MgZn2Ir in Fm-3m | optB88-vdW | E_form -0.2 eV per atom
ZrRuGa in P-62m, No. 189 | MS0 | E_form -0.7 eV per atom
ordered Mg0.5Cd0.5O in R3m, No. 160 | r²SCAN | E_form -2.0 eV per atom
Mg3CdPd6Si2 in R3m, No. 160 | r2SCAN+rVV10 (remark: doubtful: it includes the strain energy of another functional's geometry) | E_form -0.6 eV per atom